Computed values

amorphous indium gallium zinc oxide (In:Ga:Zn = 10:1:1 in atomic ratio) with interstitial hydrogen, realization no. 4 of the 177-atom cell, electron chemical potential at the CBM, atomic reference ½H$_2$
functional: r2SCAN meta-GGA
remark: a learned potential made the glass; the activation energy is too high, to judge by measurements
E$_{form}$,min + E$_{mig}$ (long-range), charge +1: -0.24 eV

Si$_{0.5}$Ge$_{0.5}$(100):OH,H with OH at the Si and H at the Ge of each dimer, alternating sides of the row, recoil ejection of Si(OH) from the surface, Si(OH) pushed outward along the surface normal as a whole, 2 Si-Si and 1 Si-Ge bonds to the substrate, Si 2.18 Å under the highest atom, 1.22 nm² surface cell, 0 K
functional: HSE06 on r2SCAN geometries
remark: not checked against measurements
energy required to fully detach neutral Si(OH) without re-optimisation of either fragment: 6.20 eV

gaseous SeOF4, name: tetrafluorooxoselenium
functional: binary-encounter-Bethe (BEB) theory on G0W0 levels//ωB97X-D3(BJ)
remark: not checked against measurements
electron-impact ionization rate constant (Maxwellian EEDF, T$_e$ = 2 eV): 2.2e-17 m³/s
electron-impact ionization rate constant (Maxwellian EEDF, T$_e$ = 3 eV): 3.6e-16 m³/s
electron-impact ionization rate constant (Maxwellian EEDF, T$_e$ = 5 eV): 4.2e-15 m³/s
electron-impact ionization rate constant (Maxwellian EEDF, T$_e$ = 10 eV): 3.5e-14 m³/s

H_i near the a-Al$_2$O$_3$/a-Si$_3$N$_4$ interface, distance to interface 2 = 3.8 Å, in a-Si$_3$N$_4$, CN(N) = 1 at q = +1, CN(Si) = 1 at q = -1, E$_F$ - E$_{VBM}$(a-Si$_3$N$_4$) = 0, μ referenced to H$_2$ molecules
functional: HISS
remark: one site in one model; its rebonding leaves an atom further out short of a bond; the H stays a proton, with its electrons on the stack's own atoms; not checked against measurements
formation energy for a defect charge of 0: 1.18 eV

amorphous In-Ga-Zn oxide (In:Ga:Zn = 1:2:1), O atom (of a hydroxyl; neighbours Ga at 2.03 Å (which has 5 O), Zn at 2.04 Å (4 O), In at 2.16 Å (6 O); H at 0.994 Å; 0.99 Å from the defect) at interstitial H (charge +1; as a hydroxyl; nearest metals Zn at 2.4 Å, Ga at 2.5 Å, In at 2.7 Å, Zn at 2.8 Å and Zn at 2.9 Å)
functional: r2SCAN with half a core hole
remark: such values missed their lab check; a learned potential made the glass
ΔE$_{onset}$ (O K-edge XAS, relative to the same atom without the defect): 1.88 eV
E$_{centroid}$(with defect) − E$_{centroid}$(without defect) for the same atom's O K-edge absorption: 1.23 eV

a-HfO$_2$ surface at a coverage of 6.7 OH/nm², band of the bend of OH bonded to two Hf (the 2nd highest in wavenumber of 6 such; one mode per cell) at the reacting site before the step O-H* + O-HfCl3* → (O)2HfCl2* + HCl (earlier: HfCl4 binds at O-H and loses Cl as HCl), in-plane cell area of 1.2 nm²
functional: r2SCAN+rVV10
remark: not checked against measurements; one small patch, and a learned potential made the glass
per-cell infrared absorption intensity for light polarized normal to the surface: 0.1 km/mol

H$_2$SO$_4$-mediated Si–N bond cleavage in the Si(OH)$_3$-NH$_2$ cluster model of SiN_x in water, associative route in 1 M pre-associated etchant with 3 extra explicit solvent waters
functional: ωB97M-V/C-PCM//B3LYP-D4
remark: this method missed its lab check; the change with temperature is unreliable; ωB97M-V's Si-N barriers are far below those from measured etch rates
log10 of the Eyring rate constant per bond (s⁻¹) at 160 °C and 1 M preassociated etchant: 11.1

reaction Rh(acac)(cod)* + O* → Rh(acac)* + cyclo[CH(O)CH2CH2CHCHCH2CH2CH]* on Rh(100), acac: acetylacetonate, cod: 1,5-cyclooctadiene
functional: optB88-vdW//rev-vdW-DF2
remark: the same calculation in rev-vdW-DF2 missed its lab check; close to its periodic image, so may depend on the cell's size; only an estimate, as no saddle converged
E$_{TS}$ − E$_{IS}$, with the reactants adsorbed separately as the initial state: 2.17 eV